First-principles data

Calculations on polar orthorhombic (Pca21) ZrO2 with Lu on 6.25% of the cation sites and compensating vacancies on 1.56% of the O sites (on a (001) polar-phase template at 0% epitaxial strain, in its own energetically favored orientation, one Zr30Lu2O63 quasirandom configuration) with r2SCAN+rVV10 yield a V per cation of 34.14 Å^3 and an average in-plane stress (positive = tensile, negative = compressive) of 0.0 GPa.

With DFT-PBEsol, we obtain for the band of the antisymmetric Si-C stretch of CH3 bonded to Si (mixed with the rock of CH3 bonded to Si; the lower in wavenumber of 2 such; 2 modes per cell) at the reacting site after the step SiMe3Cl → SiMe3* + Cl* on pristine TiN(100) (simulation cell of 1.2 nm²) (remark: such values missed their lab check in r2SCAN+rVV10; the product may have lower forms) a mean harmonic wavenumber weighted by IR intensity of 648 cm^-1.

With DD-r2SCAN, we obtain for La_Zr in monoclinic zirconia [P2_1/c] (spin state with total moment 1 μB for defect charge 0 and 0 μB for defect charge -1) (remark: the same atoms are lower as another defect) a mass-weighted atomic displacement between the relaxed 0 and -1 charge states of 2.93 amu^½ Å and a largest atom displacement on changing charge state, 0/-1 of 0.27 Å.

With rev-vdW-DF2 with spin-orbit coupling, we obtain for a single PtSe2 sheet on a polar monolayer Al2Se3 substrate of the α-In2Se3 structure type (PtSe2 (1×1) on the four-coordinate face of the polar monolayer (1×1), the latter strained to match and polarized toward the interface) (remark: not checked against measurements) a VB edge position at Γ relative to E_vac on the upper side of -4.857 eV, a layer-projected weight of the valence band maximum (VBM) on layer 1 from the bottom of 100 %, a layer-projected weight of the valence band maximum (VBM) on layer 2 from the bottom of 0.00 %, a CBM with respect to the top-surface vacuum level (at 0.44 of the distance from Γ to M) of -4.522 eV, a layer-resolved CBM weight (layer 1, numbered bottom to top) of 3 % and a layer-resolved CBM weight (layer 2, numbered bottom to top) of 97 %.

With DFT-r2SCAN, we obtain for Fe_Ga–Mg_Ga in GaN (gallium nitride) (charge 0, Cs symmetry, local vibrational mode: the highest of 3, mainly a stretch of N-Mg, in a phonon gap) (remark: its lab check passed, but had no case like this) a change in harmonic vibrational wavenumber when magnesium-26 replaces magnesium-24 in the defect center of -2.7 cm^-1 and an isotopic shift in harmonic frequency on replacing ¹⁴N with ¹⁵N at a site 2.11 Å from the defect's Mg of -9.3 cm^-1.

Calculations on the reaction Si-O-H* + LaCp3 → Si-O-La(C5H5)2* + CpH (next cycle's ligand exchange; following O-H* + SiCl4 → O-SiCl3* + HCl and then O-SiCl3* + H2O → O-SiCl2(OH)* + HCl and then O-SiCl2(OH)* + H2O → O-SiCl(OH)2* + HCl and then O-SiCl(OH)2* + H2O → O-Si(OH)3* + HCl; the grafted Si is bonded to one O of the surface) on SiO2(101) (α-cristobalite, 4.9 single silanols/nm²) (simulation cell of area 1.63 nm²) with RPBE//r2SCAN+rVV10 (remark: r2SCAN+rVV10 missed its lab check on barriers; the path ends above the lowest product, and the step's own rise may be far lower) yield an overall barrier for reaction and desorption, taken as the largest uphill energy difference from any earlier to any later state of 0.69 eV.

Calculations on the reaction Hf(NH2)Br3* → Hf(NH2)Br2* + Br* on Hf/N-terminated HfN(100) with RPBE//rev-vdW-DF2 (remark: this method puts whole depositions too far uphill) yield a reaction energy with each species adsorbed separately of 0.46 eV.

Calculations on the ligand transfer Cl* + HI → I* + HCl, which hands I to a top Hf atom (originally bonded to 4 O and 3 Cl) on chlorinated (-111) facet of m-HfO2 carrying 9.2 Cl per square nanometre (cell area 1.31 nm²) with ωB97M-V//r2SCAN+rVV10 (remark: not checked against measurements; a far lower form of the product probably exists; includes the strain of a crowded layer) yield an E(adsorbed products) − E(separated reactants) of 1.11 eV.

Calculations on one adsorbed palladium atom at a step with a triangular microfacet (B type) on the (111) surface of silver with r2SCAN+rVV10 yield a ΔE(terrace → step foot) of -0.841 eV.

Calculations on Rh_Zr in ZrSiO4 (zirconium silicate) [I4_1/amd] with r2SCAN with HSE06 band edges (remark: less sure for a partly filled d or f shell; the host's gap may be too narrow) yield an ε(-/2-) − E_v of 4.27 eV and an E_c − ε(-/2-) of 2.18 eV.

Calculations on Cr at the Σ17 (530)[001] symmetric tilt grain boundary in bcc Mo (one solute atom per 0.87 nm²) with DFT-r2SCAN (remark: only its sign was checked against measurements) yield a Rice-Wang strengthening energy per solute atom (positive = strengthening, negative = embrittling), solute left at its as-cleaved site of -0.05 eV and a W_sep(segregated) − W_sep(clean), as-cleaved solute position of -0.01 J/m².

Calculations on a Ga atom (with a share of the trapped electrons; neighbours O at 1.90 and 1.90 Å; nearest metal Zn at 2.55 Å; 2.42 Å from the defect) at an O vacancy holding one H (charge -1; as H on metal; the missing O was bonded to 2 In and 1 Ga; nearest metals In at 1.9 Å, In at 2.1 Å, Ga at 2.4 Å, Ga at 3.3 Å and Ga at 3.4 Å) in amorphous phase of In-Ga-Zn-O with 3:2:1 cation stoichiometry with r2SCAN ΔSCF (remark: not checked against measurements; a learned potential made the glass; it may ionize in a larger cell; metals trap two of the electrons, and in HSE06 such forms are almost never as stable as charge +1; without the cell's charged background, about 0.2 eV higher per unit of positive charge) yield a Ga 2p binding energy relative to the average for gallium in the defect-free film of -0.40 eV.

With DFT-HSE06, we obtain for Ni_La in hexagonal lanthanum oxide (charge -1, spin 1, about C3v symmetry, nucleus: La with 7 O at 2.37 to 2.86 Å, 3.94 Å from the atom with the most spin, mean of 6 alike) an atomic spin population (Voronoi partitioning) of 0.001 electrons.

With DFT-HSE06, we obtain for Au_i in zinc-blende boron phosphide (remark: a lower state may be missing; not converged with the cell's size; spin-orbit coupling matters here, and is left out; less sure for a partly filled d or f shell; a charge may not be stable; this method missed its lab check) an ε(0/-) − E_v of 1.59 eV and an E_c − ε(0/-) of 0.37 eV.

With DFT-PBEsol, we obtain for Ir at the Cu/β-Si3N4 coincidence phase boundary, (111) plane of Cu against (0001) plane of β-Si3N4 (Γ = 1/0.50 atoms/nm², 9:1 interface supercell, twisted by 0°, Si3N4 lattice strained -0.3% and -0.3%) (remark: the same calculation in r2SCAN missed its lab check; an idealized interface, with no sites tried inside the Si3N4; the conductor would break within itself first; the fracture surfaces are metastable) a change in Griffith work of interfacial separation per solute atom (Rice-Wang, negative if embrittling), solute on the copper fracture surface of 0.37 eV.

With ωB97M-V//ωB97X-D3(BJ), we obtain for the reactant complex of the gas-phase oxidative addition Ru(dmbd)(CO)2 + PH3 → RuH(dmbd)(PH2)(CO)2 (singlet; dmbd: 2,3-dimethylbutadiene) (remark: not checked against measurements) a relative enthalpy ΔH at 298 K (isolated reactants taken as zero) of -154.9 kJ/mol.